{"compound": "C at the coincidence-site interface formed by Ru(0001) and wurtzite-type AlN(000-1) with N termination", "system": "most stable site, one solute atom per 0.76 nm², matched at 4:3 surface cells, rotated by 30°, AlN strained by 0.5% and 0.5%", "method": "r2SCAN meta-GGA", "remark": "an idealized interface, with no sites tried inside the AlN", "r_min(C–N) measured from the solute [Å]": 1.40, "Bader charge on the C solute atom [e]": -0.18, "V_Vor(C solute) [Å3]": 8.7}